DFT results

* Nb$_{3}$TeCl$_{7}$ (#164), ultrathin sheet, number of layers: 2: r²SCAN+rVV10 calculated bandgap 0.93 eV